DFT results

We ran harmonic transition-state theory on rev-vdW-DF2 on the surface reaction CH3OH(ads) + I(ads) → CH3O(ads) + HI(ads) on Mo(110) (remark: this method missed its lab check on barriers) and found that its log10 k_fwd (s⁻¹ per site, unit coverages) at 200 °C is 0.5, its log10 k_fwd (s⁻¹ per site, unit coverages) at 300 °C is 2.6, its log10 k_fwd (s⁻¹ per site, unit coverages) at 400 °C is 4.0 and its log10 of the backward rate constant in site⁻¹ s⁻¹ at 300 °C and unit coverages is 9.6.
We ran harmonic transition-state theory on optB88-vdW//rev-vdW-DF2 on the surface reaction CH3C(C)CHC(CH)CH3(ads) + O(ads) → CH3C(C)CHC(C)CH3(ads) + OH(ads) on Ru(0001) (remark: the same calculation in rev-vdW-DF2 missed its lab check on barriers) and found that its log10 k_fwd (s⁻¹ per site, unit coverages) at 200 °C is -0.8, its log10 k_fwd (s⁻¹ per site, unit coverages) at 300 °C is 1.7, its log10 k_fwd (s⁻¹ per site, unit coverages) at 400 °C is 3.5 and its log10 of the backward rate constant in site⁻¹ s⁻¹ at 300 °C and unit coverages is 3.9.